First-principles data

With PBEsol, we obtain for ordered FeGe₀.₅Si₀.₅ in No. 123 a calculated band-gap energy of 0.00 eV. Calculations on MnTi₅Cr₂Zr₄ in No. 38 with HSE06 yield a calculated band-gap energy of 0.00 eV. Calculations on Sn₂ScGe in No. 63 with HSE06 yield a calculated band-gap energy of 0.00 eV. Calculations on the (10-10) surface of NbIrIn in P-62m (20.0 Å film) with r2SCAN+D3(BJ)+SOC yield a calculated band-gap energy of 0.00 eV. Calculations on InAg₂Tm in No. 225 with HSE06 yield a calculated band-gap energy of 0.00 eV. Calculations on the Zr₆Hf₃N (010) surface in No. 36 (film thickness 8.4 Å) with HSE03 yield a calculated band-gap energy of 0.00 eV. With LDA, we obtain for Ta4VNi in Amm2 a calculated band-gap energy of 0.00 eV. Calculations on the Pd₃Ti₂ (010) surface in No. 63 (film thickness 4.7 Å) with HSE06 yield a calculated band-gap energy of 0.00 eV. With PBEsol, we obtain for the GaPd₂CaGe (100) surface in No. 129 (film thickness 4.2 Å) a calculated band-gap energy of 0.00 eV. With HSE06, we obtain for a (110) surface slab of CuHfSc₂ (roughly 9 angstroms thick, using the ordered phase's crystallographic axes, outermost copper atoms replaced by manganese) a calculated band-gap energy of 0.00 eV. Calculations on SnRh₃ in No. 194 with r2SCAN+SOC yield a calculated band-gap energy of 0.00 eV. With HSE06, we obtain for the (010) surface of NbPd2 in Immm (9.8 Å film) a calculated band-gap energy of 0.00 eV. Calculations on DySI in No. 59 with HISS (remark: not the ground state; doubtful) yield a calculated band-gap energy of 3.62 eV. With HSE06, we obtain for the (10-10) surface of PtB in P-3m1 (15.9 Å film) a calculated band-gap energy of 0.00 eV. With r2SCAN, we obtain for ordered BaSr₀.₅Ca₀.₅Bi in No. 115 a calculated band-gap energy of 0.00 eV. Calculations on the (100) surface of HfZrNb2Sn2 in I4mm (8.0 Å film) with HSE06 yield a calculated band-gap energy of 0.00 eV. With HISS, we obtain for the (100) surface of Cs2ReFBr5 in I4mm (7.5 Å film) (remark: not the ground state) a calculated band-gap energy of 3.74 eV. With HISS, we obtain for the In₂Tl₃I₅ (110) surface in No. 12 (film thickness 9.2 Å) a calculated band-gap energy of 2.94 eV. Calculations on PtSc₆S₂ in No. 189 with HSEsol yield a calculated band-gap energy of 0.00 eV. With HSE12s, we obtain for ZnAg₅As in No. 123 a calculated band-gap energy of 0.00 eV. With HISS, we obtain for IrYLa₂O₇ in No. 40 (remark: doubtful) a calculated band-gap energy of 1.50 eV. Calculations on the Bi₂AuPd₃Sb₆ (0001) surface in No. 148 (film thickness 7.4 Å) with r2SCAN+SOC yield a calculated band-gap energy of 0.00 eV. Calculations on the Ru₃Cu₂O₈ (100) surface in No. 12 (film thickness 9.4 Å) with LDA yield a calculated band-gap energy of 0.00 eV. Calculations on the NiTa₈ (110) surface in No. 139 (film thickness 13.5 Å) with optB88-vdW yield a calculated band-gap energy of 0.00 eV. Calculations on the PdRu₄Si₅ (110) surface in No. 123 (film thickness 6.2 Å) with HISS yield a calculated band-gap energy of 0.00 eV. Calculations on the ZrHf₂O (100) surface in No. 52 (film thickness 8.3 Å) with HSE06 yield a calculated band-gap energy of 0.00 eV. Calculations on Rh₄YGe₂ in No. 136 with PBEsol+DMFT yield a calculated band-gap energy of 0.00 eV. With BLYP, we obtain for the ordered Li₃As₀.₅Sb₀.₅ (112̄0) surface in No. 187 (film thickness 4.5 Å) a calculated band-gap energy of 1.16 eV. Calculations on SnSeTe in No. 11 with HSE06 yield a calculated band-gap energy of 0.00 eV. With r2SCAN+D4, we obtain for NaAgF2 in C2/m a calculated band-gap energy of 2.43 eV. Calculations on BiMnCuSe₃ in No. 11 with r2SCAN (remark: not the ground state) yield a calculated band-gap energy of 0.27 eV. Calculations on the ordered Sc₀.₅Al₀.₅N (112̄0) surface in No. 156 (film thickness 5.0 Å) with r2SCAN yield a calculated band-gap energy of 2.22 eV.